DFT results

Calculations on a neutral In vacancy (site 2 of 2) in In2GaAl2P5 (Cm) (30-atom cell) with r2SCAN meta-GGA (remark: doubtful: the moment doesn't fit the electron count, so bands are partly filled on this k-mesh) yield a net spin moment of the cell of 1.132 μB and a largest spin moment on one atom of 0.331 μB.
Calculations on the ZrTiSi4 (010) surface (Amm2, orthorhombic) (film thickness 3.6 Å) with GGA-PBEsol yield a work function of 4.40 eV.
With GGA-PBEsol, we obtain for 6R-calcium disilicide a lattice constant a of 3.853 Å and a lattice constant c of 29.84 Å. Measurements on it find a = 3.89, c = 30.53 Å (C12).
Calculations on BaSnZr2O6 (Pmm2, orthorhombic) with r2SCAN meta-GGA yield a lattice constant a of 4.173 Å, a lattice constant b of 8.358 Å, a lattice constant c of 4.236 Å, a density of 6.007 g/cm³, a mean distance to the nearest neighbour of 2.158 Å and a mean distance from Sn to its 4 nearest neighbours of 2.357 Å.